{"compound": "CaAlSnN3", "space_group": "Cc", "method": "HSE", "net spin moment [μ_B/atom]": 0.00}
{"compound": "K3YIr2Te6", "space_group": "C2/m", "method": "r²SCAN+rVV10", "net spin moment [μ_B/atom]": 0.00}
{"compound": "CuInTe2", "space_group": "I-42d", "method": "HSE06+D3", "net spin moment [μ_B/atom]": 0.00}
{"compound": "LiPt2Al", "space_group": "I4/mmm", "method": "r²SCAN+rVV10", "net spin moment [μ_B/atom]": 0.00}
{"compound": "ZnAlAsTe", "space_group": "Pmn21", "method": "r²SCAN", "net spin moment [μ_B/atom]": 0.00}
{"compound": "LiCd2InSe2S2", "space_group": "Pmc21", "method": "r²SCAN+rVV10", "net spin moment [μ_B/atom]": 0.00}
{"compound": "GaTaTe", "space_group": "P4/nmm", "method": "r²SCAN", "net spin moment [μ_B/atom]": 0.00}
{"compound": "Mo6Os7Ir2N3", "space_group": "Cm", "method": "r²SCAN", "net spin moment [μ_B/atom]": 0.00}
{"compound": "Lu3ZrC3", "space_group": "I4132", "method": "r²SCAN", "remark": "the magnetic order is undecided", "net spin moment [μ_B/atom]": 0.14}
{"compound": "AsTe3", "space_group": "R-3m", "method": "r²SCAN+rVV10", "net spin moment [μ_B/atom]": 0.00}
{"compound": "La2Co2Al", "space_group": "C2/c", "method": "r²SCAN", "net spin moment [μ_B/atom]": 0.00}
{"compound": "Zn2Ge3O8", "space_group": "P4332", "method": "r²SCAN", "net spin moment [μ_B/atom]": 0.00}
{"compound": "Ba2B2O5", "space_group": "P-1", "method": "GGA-PBEsol", "net spin moment [μ_B/atom]": 0.00}
{"compound": "BaCa4O5", "space_group": "R-3m", "method": "r²SCAN", "net spin moment [μ_B/atom]": 0.00}
{"compound": "LaIrSe3", "space_group": "Pnma", "method": "r²SCAN", "net spin moment [μ_B/atom]": 0.00}
{"compound": "orthorhombic LiGaSe2", "method": "r²SCAN", "net spin moment [μ_B/atom]": 0.00}
{"compound": "Ni4GeAs", "space_group": "Pmn21", "method": "r²SCAN", "net spin moment [μ_B/atom]": 0.00}
{"compound": "Y3MoO7", "space_group": "C2221", "method": "r²SCAN+U", "remark": "the magnetic order is undecided", "net spin moment [μ_B/atom]": 0.09}
{"compound": "PbF2", "space_group": "Fm-3m", "method": "r²SCAN", "net spin moment [μ_B/atom]": 0.00}
{"compound": "Sc4Cr5MoO24", "space_group": "Cmm2", "method": "r²SCAN+rVV10", "net spin moment [μ_B/atom]": 0.00}
{"compound": "Co2ZrGe", "space_group": "Fm-3m", "method": "r²SCAN", "net spin moment [μ_B/atom]": 0.50}
{"compound": "ordered LuSb0.25As0.75", "space_group": "R-3m", "method": "r²SCAN+rVV10", "net spin moment [μ_B/atom]": 0.00}
{"compound": "MgZn5O6", "space_group": "P31m", "method": "HSE", "net spin moment [μ_B/atom]": 0.00}
{"compound": "Nd2Ir2O7", "space_group": "Imm2", "method": "r²SCAN", "remark": "4f moments left out", "net spin moment [μ_B/atom]": 0.00}